K [Im-3m] was studied in MS2, where its polycrystalline shear modulus G equals 1.29 GPa, its aggregate Young's modulus equals 3.47 GPa, its Poisson's ratio (polycrystalline average) equals 0.339, its elastic stiffness constant C11 equals 4.1 GPa, its elastic stiffness constant C12 equals 3.3 GPa and its elastic stiffness constant C13 equals 3.3 GPa. In experiments on it, the shear modulus is 1.27 GPa (bcc, 90 K), the Young's modulus is 3.6 GPa (bcc), the Poisson's ratio is 0.35 (bcc, polycrystal, derived from measured elastic moduli), the C11 is 3.71 GPa (bcc, single crystal, 295 K, adiabatic) and the C12 is 3.14 GPa (cubic, single crystal, 295 K).

Within DFT-r2SCAN, Cs₂K₂IrO₆ [C2/m, monoclinic] is found to have a V_zz(Ir) of 26.2 ×10²¹ V/m², a η_Q(Ir) of 0.03, an Ir quadrupolar coupling constant C_Q (absolute value) of 517 MHz and a highest-frequency Ir NQR line of 259 MHz.

CdSO₄ [Cmcm, orthorhombic] (temp. 300 K) was studied in DFT-r2SCAN, where its four-phonon percentage of the total scattering rate of heat-carrying phonons equals 9 and its coherences' conductivity κ_C as a percentage of total lattice thermal conductivity equals 11.

the Pnna BiNbO₄(010)/Pbam Bi₂Al₄O₉(010) heterojunction was studied in r2SCAN+rVV10 with HSE06 band edges (remark: this method missed its lab check), where its VBO (BiNbO₄ − Bi₂Al₄O₉) equals -0.03 eV and its CBO (BiNbO₄ − Bi₂Al₄O₉) equals 0.19 eV.

NaFeAs [P4/nmm, tetragonal] was studied in DFT-HSE06, where its calculated band gap equals 1.41 eV.

Within DFT-r2SCAN, the 193Ir nuclear gamma resonance (NGR) spectrum of LiBa₃RuIrO₉ [P6₃mc, hexagonal] is found to have a QS(Ir) of -0.17 mm/s, a V_zz(Ir) of -1.08 ×10²¹ V/m² and a η_Q(Ir) of 0.00.

C₁₃H₁₂Cl₂N₂OZn [P1̄, triclinic] was studied in r2SCAN+rVV10 shifted to the HSE06 gap, where its Abbe coefficient equals 6.4.

Cu3Mg2SbO6 [R-3c] was studied in GW (G0W0 from r2SCAN), where its calculated band gap equals 2.63 eV.

La2Pt2Ga [C2/c] was studied in DFT-r2SCAN, where its V_zz(Pt) equals 42.5 ×10²¹ V/m² and its η_Q(Pt) equals 0.21.

Within r2SCAN+rVV10, Hg₂SiF₅ [Cm, monoclinic] is found to have a daylight transmission at 10 nm thickness of 85 %.

Within DFT-r2SCAN, Nb₂Co₃Ir [P6₃/mmc, hexagonal] is found to have a V_zz(Ir) of -5.09 ×10²¹ V/m², a η_Q(Ir) of 0.22, an Ir quadrupolar coupling constant C_Q (absolute value) of 100 MHz and a highest-frequency Ir NQR line of 50.6 MHz.

La2CoAg [Amm2] was studied in DFT-r2SCAN, where its mean spins by Hirshfeld partitioning (Co) equals 1.43 μB.